Simulation summary

VGe2 (space group I4/mmm) / PBEsol / density of states within about 0.2 eV of the Fermi level: 0.425 states/eV per atom / mean Fermi velocity: 4.850 10⁵ m/s
hexagonal diamond Sn (space group P63/mmc) / MS2 / density of states within about 0.2 eV of the Fermi level: 0.040 states/eV per atom
Ti5Zr (space group P-62m) / optB88-vdW / density of states within about 0.2 eV of the Fermi level: 1.200 states/eV per atom
Zr2CSi (space group Pmc21) / r²SCAN+D3(BJ) / density of states within about 0.2 eV of the Fermi level: 0.226 states/eV per atom
Ti6PtSn (space group Pm-3) / MS-B86bl / density of states within about 0.2 eV of the Fermi level: 1.048 states/eV per atom
YPdP (space group P63/mmc), (0001) in-plane biaxial strain of +3% / r²SCAN (remark: doubtful: the average over energy may be far from the value at the Fermi level itself, and can even change the other way) / density of states within about 0.2 eV of the Fermi level: 0.303 states/eV per atom
W3Mo3Al2 (space group Pmm2) / HSE06 / density of states within about 0.2 eV of the Fermi level: 0.356 states/eV per atom
Mn3FeNi2 (space group P4/mmm), -3% biaxial strain in the (110) plane / PBEsol / density of states within about 0.2 eV of the Fermi level: 1.011 states/eV per atom / spin polarisation near the Fermi level: 8.71 % / largest spin moment on one atom: 3.253 μB / energy relative to the unstrained cell: 24.97 meV/atom / mean in-plane stress, positive in tension: -12.51 GPa
BaPt2Al2 (space group I4/mmm), on the lattice of BaPt2Zn2 / r²SCAN+SOC / density of states within about 0.2 eV of the Fermi level: 0.511 states/eV per atom
Ti3ZnAl2 (space group Cmmm) / LDA / density of states within about 0.2 eV of the Fermi level: 0.889 states/eV per atom
InBPSb (space group Pmm2) / HSE06 / density of states within about 0.2 eV of the Fermi level: 0.172 states/eV per atom
MoAl7 (space group P2/m) / r²SCAN / density of states within about 0.2 eV of the Fermi level: 0.482 states/eV per atom